Calculated properties

ZrAgAl in Cmcm, (110) surface, 9.1 Å film; r2SCAN-L; WF: 3.2 eV
ScZrBi, (001)-oriented slab, about 8 Å thick (on the ordered crystal's own axes), with Lu for the outermost Sc; hybrid DFT (HSE06); WF: 2.5 eV
Al2Si2O7 in P21/c, no. 14; hybrid DFT (HSE06); V/N: 10 Å³ per atom
Cu2Ge3O8 in C2/m, no. 12; SevenNet-l3i5 (machine-learned potential) (remark: not the ground state); V/N: 11 Å³ per atom
CdGa2Se2Te2 in C2, no. 5; hybrid DFT (HSE06); calculated largest energy gap near the Fermi level: 1.968 eV; calculated energy of the lowest unoccupied state relative to the highest occupied state: 1.968 eV
Y12Ni6Sn in Im-3, no. 204, neutral Sn-on-Ni antisite defect, 38-atom cell, from the pure elements; hybrid DFT (HSE06) (remark: doubtful: it includes the strain energy of another functional's geometry); ΔEf: -0.3 eV
LaSc2Ga2 in Fmmm, no. 69; DFT (PBEsol); V/N: 23 Å³ per atom
Gd2BiO2 in I4/mmm, no. 139; DFT (r2SCAN); total magnetic moment per atom: 2.8 μ_B/atom
MgZr6Al in P4/mmm, no. 123, substitutional Mn impurity at the Mg site, 1 in 4; DFT (r2SCAN) (remark: doubtful); total magnetization of the cell: 3.789 μ_B
BaVN3 in Cmcm; PBEsol+DMFT; calculated band-gap energy: 0.0 eV
Y2TeS in R3m, no. 160; MS-PBEl; calculated band-gap energy: 0.0 eV
IrNiCu2 in P4mm, no. 99, (110)-oriented surface, 7.4 Å film; HSE12s; calculated band-gap energy: 0.0 eV
SnGe7C2 in I-4m2, no. 119, (100)-oriented surface, 5.6 Å film; DFT (r2SCAN) (remark: doubtful: the cells may differ in a second way, such as a distortion that only some of them made, so their differences needn't come from the stated change); surface energy γ: 0.9 J m⁻²
Al3AsSb2 in P63mc, no. 186; DFT-LDA; wavenumber of the lowest-lying optical phonon at the Brillouin zone centre (negative if imaginary): 33.18 1/cm
CaRhSb2 in R3m, no. 160, (11-20)-oriented surface, 4.3 Å film; DFT (PBEsol); WF: 4.3 eV
Rb2MgCl2I2 in I4/mmm, no. 139, (100)-oriented surface, 5.1 Å film; r2SCAN+rVV10; CBM depth below vacuum: 1.6 eV
Ba3Zn2Sn2Pb2 in Cm, no. 8; DFT (PBEsol); average distance between Sn and its 3 nearest neighbours: 2.801 Å; average distance between Pb and its 3 nearest neighbours: 2.831 Å
Re2SSe3 in P-1, no. 2; DFT-LDA; calculated minimum direct energy gap: 1.137 eV
GeS2 in P42/nmc, no. 137, substitutional Mo impurity at the Ge site, 1 in 8; HSE06+D3; lattice constant a: 3.512 Å; c: 11.31 Å; mean distance between the dopant and its 4 nearest neighbours: 2.216 Å; relative variation of the volume per atom: 1.028 %
fluorite-type VH2; DFT-LDA; DOS within ~0.4 eV of EF: 0.471 states/eV per atom
Ta3W5 in P4/mmm, no. 123, (110)-oriented surface, 11.3 Å film; r2SCAN+SOC; DOS within ~0.2 eV of EF: 0.628 states/eV per atom
ZrMnGe in Pnma, (010) surface, 7.4 Å film; SCAN+rVV10 (remark: doubtful: it includes the strain energy of another functional's geometry); surface energy γ: 2.2 J m⁻²
Rh2PdSi2 in P4/mbm, no. 127; DFT (r2SCAN); DOS within ~0.4 eV of EF: 0.357 states/eV per atom
LaCoNiP2 in I-4m2, no. 119; DFT (r2SCAN); V/N: 16 Å³ per atom
GaAlBi2 in R3m, (11-20) surface, 4.5 Å film; DFT (r2SCAN); mean NN distance: 2.711 Å; slab thickness between the outermost nuclei: 2.896 Å; smallest interatomic separation: 2.706 Å
Hf2Co6B in Fm-3m, (111) surface, 12.9 Å film; DFT (PBEsol); surface energy γ: 2.8 J m⁻²
TaCrMo4C4 in P2/m, no. 10; MACE-MPA-0 (machine-learned potential); V/N: 11 Å³ per atom
Ba2RuO2Se2 in C2/m, no. 12; AM05; largest on-site spin moment: 1.386 μ_B
LiCrBr4 in P2/m; PBEsol+SOC; largest on-site spin moment: 2.933 μ_B; highest atom-resolved orbital moment mL in absolute value: 0.030 μ_B
SrScCuTe3 in P21/m, no. 11, (010)-oriented surface, 8.4 Å film; r2SCAN+rVV10; calculated band-gap energy: 1.5 eV
Cu3Al in P3m1, no. 156, substitutional Ga impurity at the Al site (site 1 of 2), 12.5% Ga; DFT (r2SCAN); mean distance between the dopant and its 12 nearest neighbours: 2.614 Å; relative variation of the volume per atom: -0.034 %
Bi4As3 in R-3m, no. 166, neutral As self-interstitial, 28-atom cell, Bi-rich; SevenNet-0 (machine-learned potential); ΔEf: 0.6 eV